Within r2SCAN+rVV10, tetragonal AgBa2NPt (space group P4/mmm, no. 123) is found to have a Ba 5p PDOS per atom integrated over occupied states of 5.9, a barium 5p band centre (filled states only, Fermi level at zero) of -14.05 eV, a Pt 5d PDOS per atom integrated over occupied states of 8.6, a platinum 5d band centre (filled states only, Fermi level at zero) of -4.09 eV, an Ag 4d PDOS per atom integrated over occupied states of 9.9 and a silver 4d band centre (filled states only, Fermi level at zero) of -5.17 eV.

rhombohedral Cu2RuSc4Zn (space group R-3m, no. 166) was studied in r²SCAN, where its density of states at the Fermi level equals 0.63 per eV per atom.